Calculated properties

A free-standing 1.86 nm thick (111) film of Cu (Fm-3m) (9 atomic layers, with 9 F atoms/nm² adsorbed in an ordered layer on the top face) was studied in r2SCAN (remark: this method missed its lab check on elements' work functions), where its mean work function φ (upper and lower surfaces) equals 5.74 eV.
An unsupported nanowire of diameter 0.63 nm with its axis along [110], made of Ta (Im3̄m) (8 atoms per repeat) was studied in r2SCAN (remark: this method missed its lab check on elements' work functions; magnetic here, unlike the bulk, perhaps spuriously), where its electron work function equals 3.74 eV.